Simulation summary

At the r²SCAN+rVV10 level, Rh3Te2 (Cmcm) shows a shear modulus G of 59 GPa and a Young modulus of 158 GPa.
According to r²SCAN, Ti3Ga2C2 (P-3m1) has a shear modulus G of 67 GPa and a Young modulus of 175 GPa.
According to r²SCAN, L12 Pd3Sn has a shear modulus G of 62 GPa and a Young modulus of 165 GPa.
At the r²SCAN level, Ti5NbC3 (C2/m) (ISPIN = 1) shows a shear modulus G of 79.4 GPa and a Young modulus of 204 GPa.